Computed values

A neutral Ge-on-S antisite (site 3 of 3) in a sheet of InGeS3 (30-atom cell) was studied in r2SCAN, where its thickness excluding van der Waals radii equals 8.765 angstrom and its greatest distance moved by any host atom equals 0.614 angstrom.
Cl substituting for S (next to 2 Hf and 1 Zr) in a sheet of HfZrTiS6 (3.33% Cl) was studied in r2SCAN, where its thickness excluding van der Waals radii equals 2.958 angstrom, its ⟨d⟩ from the doped site to its 3 NNs equals 2.730 angstrom and its relative variation of the area per atom equals 0.353 %.
Within r2SCAN, neutral antisite Se on the S sublattice (next to 2 Hf and 1 Ti) in a sheet of Hf2 S4 Se2 Ti1 (cell size N_atoms = 27) is found to have a thickness excluding van der Waals radii of 3.128 angstrom, a mean outward NN displacement Δr around the defect of 0.016 angstrom and a greatest distance moved by any host atom of 0.023 angstrom.
Within PBEsol, a neutral Se-on-Ag antisite in a sheet of AgSeO3 (20-atom cell) is found to have a thickness excluding van der Waals radii of 5.816 angstrom, a mean outward NN displacement Δr around the defect of -0.332 angstrom and a greatest distance moved by any host atom of 1.428 angstrom.